Crystal; Symmetry; Theory; Bulk modulus B0 [GPa]
MgLaRu2Ge2; P4mm; PET-OMat-S (machine-learned potential); 86
ordered InP0.8Sb0.2; R3m; DFT-PBEsol; 60